Calculated properties

HSE06 defect energies with mass action gives a crystal of WSe₂ grown at anion share 0.7 and a temperature of 1100 °C, with niobium doping of 10^20.6 per cm³ (remark: an upper limit) a log10 of the compensating charge density in e/cm³ of 12.
r2SCAN meta-GGA gives tetragonal Ba₃Nd₈CdPd₄O₂₀ [I4, #79] an atomic volume of 15.0 Å³ per atom.